Simulation summary

[EAM (force field)] h-TiAl₂, +2.25% biaxial strain in the (100) plane: elastic strain energy = 2.180 meV/atom, average in-plane normal stress (+ tensile, − compressive) = 0.757 GPa
[MACE-MPA-0 (machine-learned potential)] HfCoNiSi2 (space group Cccm), +2.4% biaxial strain in the (001) plane, other dimensions held: elastic strain energy = 18.61 meV/atom, average in-plane normal stress (+ tensile, − compressive) = 8.618 GPa